Computed values

- BiAl3O6 (bismuth aluminum oxide) (Pm): rSCAN conduction-band effective mass 0.79 m_e
- PdP2 (palladium phosphide) (C2/c), (001)-plane biaxial strain: +1%: PBEsol (remark: doubtful: the gap is so narrow that the bands may be inverted) conduction-band effective mass 0.20 m_e
- GaAlAs2 (P3m1), on the lattice of GaAlP2: r²SCAN+D3(BJ) conduction-band effective mass 0.31 m_e
- Li2ZnSnSe4 (lithium zinc tin selenide) (I-4), (001)-plane biaxial strain: -1%: PBEsol conduction-band effective mass 0.23 m_e
- CdSnSi2O6 (C2/c): optB88-vdW conduction-band effective mass 1.72 m_e
- ordered W0.75Mo0.25Te2 (P-6m2), -2.4% uniaxial strain parallel to [11-20]: PBE conduction-band effective mass 0.49 m_e
- ordered Ge0.125Si0.875C (R3m), -1% uniaxial strain parallel to [0001]: PBE conduction-band effective mass 0.46 m_e
- HfGe2SiO8 (Pm): PBE conduction-band effective mass 0.40 m_e
- SnGeSb4S8 (R-3m): rVV10 conduction-band effective mass 0.23 m_e
- Cd4Mg2SeTe5 (Pmm2): revPBE conduction-band effective mass 0.12 m_e
- ordered CdS0.2Se0.8 (R3m), +3% equibiaxial strain in (001), other strain components zero: rSCAN conduction-band effective mass 0.09 m_e
- ordered MoSe0.5Te1.5 (P3m1), (0001)-plane biaxial strain: +0.75%: rev-vdW-DF2 (remark: doubtful) conduction-band effective mass 0.84 m_e
- AgTaO3 (silver tantalum oxide) (R-3c), +0.75% uniaxial strain parallel to [0001]: revTPSS conduction-band effective mass 0.45 m_e
- InGa3Al2P6 (indium gallium aluminum phosphide) (Pm), +1.5% uniaxial strain parallel to [010]: PBE (remark: doubtful) conduction-band effective mass 0.21 m_e
- cubic perovskite HfSrO3, at a pressure of 9 GPa: LDA conduction-band effective mass 0.45 m_e
- Mg2InAl3O8 (magnesium indium aluminum oxide) (Cm), (100)-plane biaxial strain: -2.4%: PBEsol+D3(BJ) conduction-band effective mass 0.35 m_e
- TiO2 (titanium oxide) (P21/c), constrained to the ZrO2 lattice: PW91+U conduction-band effective mass 1.51 m_e [expt.: unstrained TiO2 (anatase, I41/amd): electron mass = 1 m_e (single crystal)]
- In4SeS3 (P1), -1.5% biaxial strain in the (001) plane: PBEsol+D3 conduction-band effective mass 0.28 m_e
- ordered Sn0.5Si0.5C (P3m1), under uniaxial strain of +3% in the [1-100] direction, other dimensions fixed: PBEsol conduction-band effective mass 0.39 m_e
- CsRbSc2Se4 (cesium rubidium scandium selenide) (C2/m), under uniaxial strain of -1.5% in the [001] direction, other dimensions fixed: LDA (remark: doubtful) conduction-band effective mass 0.60 m_e
- TiZr2GeO8 (Cm): PBEsol (remark: doubtful) conduction-band effective mass 6.64 m_e
- cubic TiPbO3 (Pm-3m): r²SCAN+rVV10 (remark: doubtful) conduction-band effective mass 0.70 m_e
- MgCdZn2O4 (Amm2), -2.4% biaxial strain in the (001) plane: MS2 conduction-band effective mass 0.18 m_e
- InGa2Al3Sb6 (indium gallium aluminum antimonide) (Pm): r2SCAN conduction-band effective mass 0.08 m_e